Calculated properties

formula  symmetry  theory  result
SrTl2Te2  P-3m1  optB86b-vdW  crystallographic density Dx 6.62 g/cm^3; E_hull (compound itself excluded from the hull) 49 meV/atom
Zn2NbTiZr8Sb4  C2  r2SCAN+rVV10  crystallographic density Dx 7.42 g/cm^3; E_hull (compound itself excluded from the hull) 68 meV/atom; cohesive energy 5.23 eV/atom; DOS at EF 0.56 per eV per atom